Calculated properties

Formula, Theory, Remark, log10 k_fwd (s⁻¹) at 200 °C, log10 k_fwd (s⁻¹) at 300 °C, log10 k_fwd (s⁻¹) at 400 °C, "log₁₀(k_−1/s⁻¹), reverse step, per site with θ = 1 for each reacting adsorbate, T = 300 °C"
the reaction Mo(CH2CHCHCH2)3* → Mo(CH2CHCHCH2)2(CH2CHCHCH)* + H* on Mo(110), harmonic transition-state theory on rev-vdW-DF2, this method missed its lab check on barriers, 12.2, 12.4, 12.5, 2.1